Simulation summary

Ag4HgSi2S7 (Cc) by r²SCAN => ε_s 12.7
thallium cadmium chloride (Pnma) by r2SCAN and r2SCAN+rVV10 => ε_s 12.5
Ba(XeF2)5(AsF6)2 (Fmmm) by r²SCAN => ε_s 5.7
Ba2FeRuO6 (Fm-3m) by r2SCAN+U and HSE06 => ε_s 50.3
YAg(SO4)2 (P21/m) by r²SCAN => ε_s 7.9
YAu2(SO4)4 (C2/m) by r2SCAN and HSE06 => ε_s 7.7
Y3FeO6 (Cmc2_1) by r2SCAN+U and HSE06 => ε_s 13.7
LaBiSe3 (P21/m) by r2SCAN and r2SCAN+rVV10 => ε_s 38.4
ordered BaTe0.75Se0.25 (Cmmm) by r2SCAN and r2SCAN+rVV10 => ε_s 11.7
Ge3SeS2 (P21/m) by r2SCAN and r2SCAN+rVV10 => ε_s 24.8
K2FeF5 (C2/m) by r2SCAN+U and HSE06 => ε_s 7.2
anticotunnite lithium sulfide by r²SCAN => ε_s 13.9
SmSI (R-3m) by r2SCAN and r2SCAN+rVV10 => ε_s 9.0
Sr2RhSbO6 (P2_1/c) by r²SCAN => ε_s 15.1
La2HfO5 (Pnma) by r²SCAN => ε_s 23.2
InSe3 (P1) by r2SCAN and r2SCAN+rVV10 => ε_s 14.3
Y5Nb2O12 (C2/m) by r2SCAN and HSE06 => ε_s 17.3
thallium tetrachloroaurate (C2/c) by r2SCAN and r2SCAN+rVV10 => ε_s 9.0
gallium tantalate (Cmmm) by r²SCAN => ε_s 43.5
geikielite (MgTiO3) (R-3) by r²SCAN => ε_s 18.0; vs measured: static permittivity = 17.3 (ceramic, microwave, near 10 GHz; sintered at 1350 C from mechanically activated powder)
ZrVO4F (C2/m) by r²SCAN => ε_s 15.0
MgZrNi2Bi2 (I-42d) by r²SCAN => ε_s 30.3
SnSO4 (Pnma) by r2SCAN and r2SCAN+rVV10 => ε_s 14.9
ZrTaVO6 (P4_2nm) by r2SCAN+U and HSE06 => ε_s 36.4